First-principles data

crystal  case  method  remark  result
Si(100) (2×1) surface with two H per dimer, one on each dimer atom  reaction Si-H* + SiH2I2 → Si-SiH2I* + HI (ligand exchange on a hydrogen-ended surface), 1.18 nm² surface cell  ωB97M-V//r2SCAN+rVV10 with a CCSD(T) cluster correction  not checked against measurements  pre-reaction adsorption energy, negative when bound -0.49 eV; E_rxn (separated products vs. separated reactants) 0.32 eV; energy of the adsorbed products relative to the separated reactants, before desorption 0.12 eV; energy of desorption of the gaseous product 0.20 eV
SiO₂(101) (α-cristobalite, 4.9 F/nm²)  etch step (*O)2SiF2 + ClF3(g) → (*O)SiF3 + *OClF2 (ClF3 breaking the Si-O back bond; once the site has reacted with 1 HF), 1.63 nm² surface cell  RPBE//r2SCAN+rVV10  not checked against measurements  initial-state adsorption energy E_ad (negative for binding) 0.11 eV
Si₀.₅Ge₀.₅(100) surface with OH on the Si atom and H on the Ge atom of every dimer, on alternating sides of the dimer row  etch step (*Ge)2(*GeH)Si(OH) + HF(g) → (*Ge)2(*GeH)SiF + H2O(g) (HF replacing OH), Si site with initial bond lengths Si-O 1.66 Å and Si-Ge 2.39, 2.39, 2.46 Å, breaking the 1.66 Å bond, 1.22 nm² cell  r2SCAN+rVV10  not checked against measurements; one random arrangement of the alloy  initial-state adsorption energy E_ad (negative for binding) -0.70 eV; energy of reaction for infinitely separated reactants and products -0.40 eV; reaction energy before product desorption (relative to isolated reactants) -0.87 eV; desorption energy E_des of the volatile product 0.46 eV